Computed values

When a neutral silicon monovacancy (next to 2 Mo, 5 Si and 3 W) in GeMo$_2$Si$_7$W$_2$ (space group Cm) (36-atom supercell, referenced to the pure elements) is calculated with DFT-r2SCAN, the E$_{form}$ is 2.8 eV.

We ran DFT-HSE06 on a neutral tin monovacancy in PdSn$_2$Zr$_6$ (space group P31m) (27-atom supercell, referenced to the pure elements) (remark: doubtful: it includes the strain energy of another functional's geometry) and found that its E$_{form}$ is 4.1 eV.